DFT results

Ba1 Cd4 Pd4 Sr5 (No. 5) | r²SCAN | electronic density of states near the Fermi level (within about 0.4 eV) 0.481 states/eV per atom | ΔH_mix relative to Ba3Pd2Cd2 (Immm) and Sr3Pd2Cd2 (Immm) 2.740 meV/atom
Cd2 Mg2 S3 Te1 (No. 65) | mBEEF | electronic density of states near the Fermi level (within about 0.4 eV) 0.073 states/eV per atom
Zr5Si3N (P63/mcm) | optB88-vdW | electronic density of states near the Fermi level (within about 0.4 eV) 0.449 states/eV per atom
Co5 Ru3 Si8 (No. 146) | LDA | electronic density of states near the Fermi level (within about 0.4 eV) 0.609 states/eV per atom | largest atomic spin magnetic moment 0.000 μB
CaPdAu (C2/m), neutral Pd vacancy, 36-atom cell | vdW-DF2 | electronic density of states near the Fermi level (within about 0.4 eV) 0.377 states/eV per atom
Au1 Co2 Te4 (No. 141), Te-site Br, 1 in 16 | PBEsol | electronic density of states near the Fermi level (within about 0.4 eV) 0.441 states/eV per atom
Pt2 Ru1 Sc3 (No. 123), neutral Ru on the Pt site, 24-atom cell | r²SCAN | electronic density of states near the Fermi level (within about 0.4 eV) 0.368 states/eV per atom
Fe1 Pd1 Pt3 (No. 8) | HSE06 | electronic density of states near the Fermi level (within about 0.4 eV) 0.573 states/eV per atom | DOS spin polarization near EF -50.83 % | largest atomic spin magnetic moment 3.769 μB | ΔH_mix relative to FePt4 (I4/m) and FePd4 (I4/m) -4.376 meV/atom
Ir1 Li8 O6 (No. 148), O-site P, 16.7% P | rev-vdW-DF2 | electronic density of states near the Fermi level (within about 0.4 eV) 0.244 states/eV per atom | DOS spin polarization near EF -2.79 % | net spin magnetisation per cell 1.729 μB | largest atomic spin magnetic moment 0.521 μB
Cu6 Mg1 Si2 (No. 123), neutral Si vacancy, 36-atom cell | HSE06 | electronic density of states near the Fermi level (within about 0.4 eV) 0.220 states/eV per atom
Mg3 Zr4 (No. 176), neutral Zr vacancy (next to 3 Mg and 9 Zr), 28-atom cell | optB88-vdW | electronic density of states near the Fermi level (within about 0.4 eV) 0.973 states/eV per atom
Nb3Si2 (P4/mbm) | vdW-DF2 | electronic density of states near the Fermi level (within about 0.4 eV) 0.605 states/eV per atom
Co1 Ga4 Ir2 (No. 166), Ir-site Ru, 1 in 8 | GAM | electronic density of states near the Fermi level (within about 0.4 eV) 0.597 states/eV per atom
ScZr2PdCu2Al3 (Amm2) | HSEsol | electronic density of states near the Fermi level (within about 0.4 eV) 0.498 states/eV per atom
Bi1 In1 Ni2 O6 (No. 146), neutral In vacancy, 40-atom cell | PBEsol | electronic density of states near the Fermi level (within about 0.4 eV) 0.490 states/eV per atom | DOS spin polarization near EF 0.64 % | net spin magnetisation per cell 2.061 μB | largest atomic spin magnetic moment 0.260 μB
SnSi3C2Ge2 (P3m1) | rMS-RPBEl | electronic density of states near the Fermi level (within about 0.4 eV) 0.105 states/eV per atom
Ba6PdAg5 (C2/m) | HSEsol | electronic density of states near the Fermi level (within about 0.4 eV) 0.718 states/eV per atom
BiSb2GaTe6 (Cm), neutral Sb vacancy (site 2 of 2), 30-atom cell | rVV10 | electronic density of states near the Fermi level (within about 0.4 eV) 0.470 states/eV per atom
As1 Fe1 Ta1 (No. 62), neutral Ta vacancy, 24-atom cell | r²SCAN | electronic density of states near the Fermi level (within about 0.4 eV) 0.648 states/eV per atom
Au1 La4 Pt3 (No. 25), neutral Au on the Pt site (site 3 of 3), 32-atom cell | HSE06 | electronic density of states near the Fermi level (within about 0.4 eV) 0.655 states/eV per atom
N1 O3 Y8 (No. 21) | PBEsol | electronic density of states near the Fermi level (within about 0.4 eV) 0.718 states/eV per atom | ΔH_mix relative to Y2O (I41/amd) and Y2N (I41/amd) -11.82 meV/atom
In2 Pd1 Sn4 Sr2 (No. 139), Sr-site Ba, 1 in 8 | rev-vdW-DF2 | electronic density of states near the Fermi level (within about 0.4 eV) 0.502 states/eV per atom
Mg1 Sc1 Sn1 Zr5 (No. 38) | HISS | electronic density of states near the Fermi level (within about 0.4 eV) 0.745 states/eV per atom | ΔH_mix relative to MgZr6Sn (P-6m2) and MgSc6Sn (P-6m2) 23.44 meV/atom
Al4 Cu1 Mo1 (No. 123), Cu-site Co, 1 in 4 | vdW-DF3-opt2 | electronic density of states near the Fermi level (within about 0.4 eV) 0.549 states/eV per atom